Calculated properties

[RPBE-D3//r2SCAN+rVV10] atomic N adsorbed on 4H-SiC(0001), with one OH on each top Si atom, coverage 1.02 per nm² (remark: not checked against measurements; an idealized termination; at best metastable, as a reacted form is lower in r2SCAN+rVV10): adsorption energy (negative if bound) = -0.07 eV, adsorption energy (against half a free N2 molecule) = 4.98 eV
[r2SCAN+rVV10//rev-vdW-DF2] HCl on Si-terminated hexagonal MoSi2(10-11) (remark: the same calculation in rev-vdW-DF2 missed its lab check; some starts fell apart, so it may be short-lived): adsorption energy (negative if bound) = -0.26 eV
[RPBE//rev-vdW-DF2] cyclo-CH2CH2CH2CH2CH2CH2_ads at the N/Ti-terminated TiN(100) surface (remark: the same calculation in rev-vdW-DF2 missed its lab check): adsorption energy (negative if bound) = 0.28 eV, formation energy (against CH4(g) and H2(g)) = 5.00 eV
[CCSD(T)-corrected RPA+rSE//r2SCAN+rVV10] acetylacetone (enol) adsorbed on α-cristobalite SiO2(101) with 4.9 single silanols per nm², coverage 0.61 per nm², intact (remark: this method missed its lab check): adsorption energy (negative if bound) = -0.89 eV
[RPBE//rev-vdW-DF2] O2 adsorbed on Ir(111) already carrying 2.9 CH2CHCH2 adsorbates per square nanometre, 1.03 nm² surface supercell (remark: the same calculation in rev-vdW-DF2 missed its lab check on clean surfaces): adsorption energy (negative if bound) = -0.84 eV, change in adsorption energy from the clean surface (positive if weaker) = 0.03 eV
[RPBE-D3//r2SCAN+rVV10] TaCl5/Si(110):H, with each top-layer Si bonded to a single H, molecular adsorption, coverage 0.80 nm⁻² (remark: not checked against measurements): adsorption energy (negative if bound) = -0.46 eV
[rev-vdW-DF2//r2SCAN+rVV10] AlMe3 adsorbed on bare monoclinic HfO2(001), coverage 0.95 per nm², intact (remark: not checked against measurements; counts from the monomer, though the vapour can be largely dimers; the surface is metastable, as it has a lower form; at best metastable, as a reacted form is lower in r2SCAN+rVV10): adsorption energy (negative if bound) = -1.98 eV
[rev-vdW-DF2//r2SCAN+rVV10] HCOOH/hydroxylated α-Al2O3(0001), bridging OH density 15.3 nm⁻², molecular adsorption, coverage 0.73 nm⁻² (remark: not checked against measurements): adsorption energy (negative if bound) = -0.97 eV
[rev-vdW-DF2//r2SCAN+rVV10] AlMeCl2 adsorbed on bare monoclinic ZrO2(-111), molecular adsorption, coverage 0.75 nm⁻² (remark: not checked against measurements; counts from the monomer, though the vapour can be largely dimers): adsorption energy (negative if bound) = -2.94 eV
[r2SCAN+rVV10] C2H6 adsorbed on bare Si0.5Ge0.5(100), with buckled dimers (p(2×2)), coverage 0.82 per nm², intact (remark: this method missed its lab check; one random arrangement of the alloy): adsorption energy (negative if bound) = -0.28 eV
[r2SCAN+rVV10//rev-vdW-DF2] Mo(PhEt)2 adsorbed on Mo(110) precovered with 1.1 PhEt per nm², 1.75 nm² cell, PhEt: ethylbenzene (remark: the same calculation in rev-vdW-DF2 missed its lab check on clean surfaces): adsorption energy (negative if bound) = -2.04 eV, change in adsorption energy from the clean surface (positive if weaker) = 0.48 eV
[rev-vdW-DF2] Rh(Me-amd)(CO)2 adsorbed on Si-terminated MnP-type RhSi(011) (axes b < a < c), Me-amd: N,N'-dimethylacetamidinate (remark: this method missed its lab check; some starts fell apart, so it may be short-lived): adsorption energy (negative if bound) = -3.62 eV, formation energy (against Rh(s), CH4(g), NH3(g), H2O(g) and H2(g)) = 5.54 eV
[r2SCAN+rVV10//rev-vdW-DF2] adsorbed NH3 species on the N-terminated (10-11) facet of ε-phase TaN (remark: the same calculation in rev-vdW-DF2 missed its lab check): adsorption energy (negative if bound) = -1.84 eV
[RPBE//rev-vdW-DF2] MoF4 adsorbed on the Mo/N-terminated (001) surface of β-Mo2N (remark: the same calculation in rev-vdW-DF2 missed its lab check): adsorption energy (negative if bound) = -3.66 eV, formation energy (against Mo(s), HF(g) and H2(g)) = -3.69 eV
[optB88-vdW//rev-vdW-DF2] SiH2Cl2 adsorbed on Si-terminated CoSi2(111) precovered with 16.1 Si per nm², 1.12 nm² cell (remark: the same calculation in rev-vdW-DF2 missed its lab check on clean surfaces): adsorption energy (negative if bound) = -0.41 eV, change in adsorption energy from the clean surface (positive if weaker) = 0.03 eV
[RPBE-D3//r2SCAN+rVV10] Br2/anatase TiO2(101) adsorption system with a bare substrate, molecular adsorption, coverage 0.86 nm⁻² (remark: not checked against measurements): adsorption energy (negative if bound) = -0.42 eV